formula	space group	system	theory	remark	result
HfZrO4	P-1	Be on Hf's site, an ordered alloy, with the pure elements as reservoirs	r²SCAN with HSE06 band edges	not checked against measurements	formation energy (E<sub>F</sub> = E<sub>g</sub>/2) 5.92 eV; lowest-formation-energy charge state at midgap -2 e
m-ZrO<sub>2</sub>	-	carbon-for-oxygen substitution adjacent to a scandium-for-zirconium substitution, charge 0, spin 1/2, on the O site with 3 Zr at a mean 2.09 Å, about C1 symmetry, nucleus: O with 3 Zr at 2.01 to 2.11 Å, 2.82 Å from the atom with the most spin	r²SCAN on HSE06 geometries	this charge is never the stable one; in a test radical the isotropic part was over 25% off the all-electron value	a<sub>iso</sub>(¹⁷O) -6.66 MHz; anisotropic ¹⁷O hyperfine coupling constant b (A∥ = a + 2b) -2.32 MHz
wurtzite Al0.75Sc0.25N with Si on 6.25% of the cation sites and compensating vacancies on 2.08% of the cation sites	-	(0001) film at -1% biaxial strain, one quasi-random Al32Sc12Si3N48 cell, lowest unconstrained path found for polarization reversal in 48 formula units	r²SCAN+rVV10	-	transition-state cell volume normalized per cation site 22.56 Å³; c/a at the transition state 1.620; calculated E<sub>gap</sub> (at the transition state) 3.25 eV
RP-phase Sr<sub>4</sub>Ti<sub>3</sub>O<sub>10</sub> co-doped with 1 K at the Sr site and 1 Ta at the Ti site per 2 f.u.	-	stress-free C2 structure, lowest-energy arrangement identified	r²SCAN+rVV10	not checked against measurements	K-site ECoN 8.8; maximum atomic displacement of K relative to its ideal position 0.09 Å; average Ti bond length 1.946 Å; shortest Ti–X bond (X = any bonded atom) 1.838 Å; Ti-site ECoN 5.7; maximum atomic displacement of Ti relative to its ideal position 0.19 Å
monoclinic HfO<sub>2</sub>	-	aluminum-for-hafnium substitution adjacent to a niobium-for-hafnium substitution, charge -1, spin 1/2, about C1 symmetry, nucleus: O with 1 Al at 2.10 Å, 2 Hf at 2.15 to 2.35 Å and 1 Nb at 2.24 Å, 2.24 Å from the atom with the most spin	HSE06	the sign means little, as η is near 1	¹⁷O quadrupole coupling constant 1.55 MHz; η<sub>Q</sub> 0.99
the gas-phase dissociative electron attachment e⁻ + GeCl3(OSiH3) → GeCl2(OSiH3) + Cl⁻	-	-	CCSD(T)//ωB97X-D3(BJ)	not checked against measurements	thermochemical threshold at 0 K 0.42 eV
F-transfer step from adsorbed PtF<sub>3</sub> to the Pt(111) surface, PtF<sub>3</sub>* → PtF<sub>2</sub>* + F*	-	-	rev-vdW-DF2	-	TS Pt···F distance (bond cleavage) 2.33 Å; TS imaginary mode frequency with a frozen slab (absolute value) 95 1/cm; q<sub>ads</sub>(TS), net Bader charge -0.91 e; zero-point vibrational energy correction to the forward reaction barrier -0.03 eV
gas-phase dissociative ionization e⁻ + WCl4(OiPr)2 → WCl4(OiPr) + OiPr⁺ (rearranged) + 2 e⁻	-	-	r²SCAN-D4//ωB97X-D3(BJ)	not checked against measurements	thermochemical threshold at 0 K 8.86 eV
polar Pca2₁ phase of HfO<sub>2</sub> with 6.25 cat.% Ca and compensating vacancies on 3.12% of O sites	-	(001) film, -2% biaxial strain, Hf<sub>30</sub>Ca<sub>2</sub>O<sub>62</sub> SQS cell, homogeneous polarization switching via Pbcm with O crossing the cation planes	r²SCAN	the same calculation in r2SCAN+rVV10 missed its lab check; real films switch at far lower fields	intrinsic coercive field from the maximum slope of the switching path, forward 21.9 MV/cm; homogeneous-switching coercive field from the path's steepest slope, backward 22.0 MV/cm
Ta<sub>2</sub>N	P-3m1, #164	freestanding 1.17 nm (01-11) film, 15 atomic layers, Ta termination top and bottom, bulk-truncated d<sub>12</sub>(Ta–N) = 0.18 Å, 300 K, I ∥ [2-1-10], site-projected within atomic spheres	r²SCAN	-	G<sub>layer</sub>/G<sub>total</sub> (ballistic, layer 7 from the top, Ta) 8.7 %; G<sub>layer</sub>/G<sub>total</sub> (ballistic, layer 8 from the top, N) 1.3 %
O_i near SiO<sub>2</sub>/4H-SiC on the polar (0001) and (0001̄) faces (model 3)	-	0.7 Å into the amorphous SiO2 from interface 1, the Si face, (0001), of 4H-SiC against SiO2, bonded to 1 C + 1 Si at charge +2, bonded to 2 Si at charge -2	HISS	one site in one model; one charge is only metastable; a charge may be bound only by the small cell; the same calculation in HSE06 missed its lab check	defect level (0/-1) above E<sub>V</sub> of 4H-SiC 4.14 eV; defect level (-1/-2) above E<sub>V</sub> of 4H-SiC 4.01 eV
HCOOH adsorbate on the Rh(211) slab with a pre-existing adlayer of 1.7 Cp rings/nm²	-	slab cell with a surface area of 1.78 nm²	rev-vdW-DF2	this method missed its lab check on clean surfaces; the search may have missed a lower arrangement of the layer	adsorption energy (negative values indicate binding) -0.98 eV
amorphous In-Zn oxide (In:Zn = 1:3)	-	Zn atom (neighbours O at 1.93 and 1.93 Å; H at 1.66 Å; nearest metal Zn at 2.58 Å; 1.64 Å from the defect) at an O vacancy holding one H (charge 0; as H on metal; the missing O was bonded to 1 In and 3 Zn; nearest metals Zn at 1.6 Å, In at 2.1 Å, Zn at 2.1 Å, Zn at 2.1 Å and Zn at 3.1 Å)	HSE06 on r²SCAN geometries	a learned potential made the glass; it may ionize in a larger cell; this form is never the stable one in HSE06	spin-up minus spin-down s-electron count in the atomic PAW sphere 0.026 electrons; p-projected spin density integrated over the atomic PAW sphere 0.045 electrons; l = 2 spin population in the atom's PAW augmentation sphere 0.010 electrons
hydrolysis of the Si–O bond in the SiGe cluster model SiH<sub>2</sub>(GeH<sub>3</sub>)-OH by H2O in aqueous solution	-	model with 3 extra explicit waters, reacting associatively in pure water	LC-ωPBE-D3(BJ)/SMD//B3LYP-D4	this method missed its lab check	ΔG‡(25 °C, largest rise from reactants or any earlier minimum) 100.6 kJ mol⁻¹; base-10 logarithm of the per-bond Eyring rate (s⁻¹) in neat water at 25 °C -4.8
AlN(0001), with three F for every four top Al atoms	-	N atom (bonded to 2 C and Si, and to Al of the surface) of intact adsorbed SiMe3(NMe2), coverage 1.00 per nm²	HSE06 ΔSCF on r²SCAN+rVV10 geometries	its lab check passed, but had no case like this; the slab has an unscreened polarization field; the slab's own field lowers the top's lines by roughly 0.55 eV against the substrate's; a bond of the surface opens	N 1s core ionization energy (relative to the vacuum level of the surface with no adsorbate, calibrated using one experimental peak) 405.66 eV; N 1s binding energy shift relative to the substrate peak 2.18 eV
bulk AlP (F-43m) in which 3.12% of the phosphorus sites are occupied by selenium (impurity density 7.6×10²⁰ cm⁻³)	-	neutral dopants arranged periodically, fixed undoped r2SCAN cell, without spin-orbit interaction	LAK on r²SCAN geometries	the same calculation in HSE06 missed its lab check	Fermi energy referenced to the VBM 2.718 eV; electron optical mass 0.446 m0; bare plasma energy 1.53 eV
Ga on Al's site near the interface of amorphous Al2O3 on amorphous InGa3Zn2O8	-	5.1 Å into the amorphous Al2O3 from interface 1, at a site bonded to 6 O	HSE06	one site in one model; this method missed its lab check; includes rebonding	vertical transition level relative to the a-InGa<sub>3</sub>Zn<sub>2</sub>O<sub>8</sub> valence band maximum, q = +1 → 0 2.80 eV; E<sub>rel</sub> (q: +1 → 0, after the vertical transition) 1.81 eV; offset ΔQ of the potential energy minima in the configuration coordinate diagram, +1/0 4.2 amu^½ Å
bilayer of GaSe-type Ga2SSe (Se-Ga-Ga-S from the bottom) on HfS2 in AbC AccA stacking	-	stacking written from the bottom layer up, anion sites capitalized, lattice mismatch fully accommodated by strain	rev-vdW-DF2	not checked against measurements	Δφ (electrostatic potential in vacuum, above minus below) -197.8 mV; rigid-layer shear mode frequency 14.9 1/cm; out-of-plane rigid-layer mode frequency 30.2 1/cm
LaCl3(10-10)	-	reaction La* + 3 Cl* + CH3OH(g) → La vacancy + LaCl2(OCH3)(g) + HCl(g) at a top La atom (originally bonded to 8 Cl), 1.96 nm² cell	r²SCAN+rVV10	this method missed its lab check on which materials etch	total reaction energy per atom removed 5.36 eV
amorphous indium gallium zinc oxide with an atomic ratio of In:Ga:Zn = 2:3:1	-	O atom (bonded to 2 In, 1 Ga and 1 Zn; 3.35 Å from the defect) at interstitial H (charge +1; as a hydroxyl; nearest metals Zn at 2.5 Å, In at 2.7 Å, Zn at 2.7 Å, In at 2.8 Å and Ga at 3.1 Å)	HSE06 on r²SCAN geometries	such values missed their lab check; a learned potential made the glass; includes a lasting rearrangement of the glass	nuclear quadrupole coupling constant C_Q of ¹⁷O 1.55 MHz
bond cleavage in adsorbed SiFI yielding SiI* + F* on the Mo/Si termination of tetragonal MoSi<sub>2</sub>(110)	-	-	RPBE//rev-vdW-DF2	not checked against measurements	surface reaction energy ΔE, each adsorbate in its own cell 0.25 eV
amorphous Ga-Zn oxide (Ga:Zn = 1:1)	-	Ga atom (bonded to 4 O; 2.84 Å from the defect) at interstitial H (charge -1; as H on metal; nearest metals Zn at 1.6 Å, Zn at 1.8 Å, Ga at 2.8 Å, Zn at 2.9 Å and Zn at 2.9 Å)	r²SCAN	such values missed their lab check; a learned potential made the glass; usually not the lowest form at this charge	nuclear quadrupole coupling constant C_Q of ⁷¹Ga 17.8 MHz; asymmetry parameter η of the electric field gradient tensor 0.76
the aqueous cleavage of the Si-N bond of Si(NH2)F2-N(SiH3)2 (a cluster model of silicon nitride) by HO2⁻ (keeping its O-O bond)	-	3 further explicit waters, etchant at 1 mol/L, an alternative to the lowest path found, associative path	PBE0-D3(BJ)/SMD//B3LYP-D4	this method missed its lab check; rough, as a constrained structure stands in for a saddle; ωB97M-V's Si-N barriers are far below those from measured etch rates	ΔG‡(25 °C, largest rise from reactants or any earlier minimum) 49.4 kJ mol⁻¹
bare β-Ga2O3(010)	-	ordered monolayer of the thiol C6H6S (R-SH → RS* + H*, R = phenyl, H* on a surface anion)	r²SCAN+rVV10 on rev-vdW-DF2 geometries	not checked against measurements; the uncoated surface has a lower, rebuilt form; a small difference, which magnifies errors	reaction energy ΔE<sub>r</sub> per molecule inserted into the monolayer (from 1.46 to 2.91 molecules/nm², negative if downhill) -2.3 eV; reaction energy ΔE<sub>r</sub> per molecule inserted into the monolayer (from 2.91 to 4.37 molecules/nm², negative if downhill) -1.7 eV